DFT results

Formula; Space group; System; Theory; Remark; Result
PtWSe4; P2/m; -; r2SCAN+rVV10; -; density of states within about 0.2 eV of the Fermi energy 0.499 states/eV per atom
Pb2SnGe; P-4m2; -3% uniaxial strain along [110], other dimensions held; LDA; -; "density of states within about 0.2 eV of the Fermi energy 0.127 states/eV per atom; E_strained − E_unstrained 5.769 meV atom⁻¹; σ_uniaxial (tensile > 0) -1.981 GPa"
HfZr2Ti2N5; C2/m; -1% biaxial strain in the (001) plane; PBE; -; "density of states within about 0.2 eV of the Fermi energy 0.388 states/eV per atom; E_strained − E_unstrained 3.885 meV atom⁻¹; average in-plane stress (tensile positive) -5.508 GPa"
WPt2O6; -; sheet; PBE; -; density of states within about 0.2 eV of the Fermi energy 0.808 states/eV per atom
SnGe7; Cm; +2% biaxial strain in the (001) plane, other dimensions held; PBE; -; "density of states within about 0.2 eV of the Fermi energy 0.064 states/eV per atom; E_strained − E_unstrained 7.863 meV atom⁻¹; average in-plane stress (tensile positive) 2.327 GPa"
CoVN2Cl2; P-6m2; -; rev-vdW-DF2; -; "density of states within about 0.2 eV of the Fermi energy 0.953 states/eV per atom; degree of spin polarisation around EF -42.85 %; highest spin magnetic moment among all atomic sites 2.353 Bohr magnetons"
Ruddlesden-Popper Sr2MoO4; -; pressurized to 2 GPa; PBE; -; density of states within about 0.2 eV of the Fermi energy 0.369 states/eV per atom
RuCo; R-3m; -; WC; not the ground state; "density of states within about 0.2 eV of the Fermi energy 1.385 states/eV per atom; average vF 4.041 10⁵ m/s; degree of spin polarisation around EF -5.55 %; highest spin magnetic moment among all atomic sites 0.881 Bohr magnetons"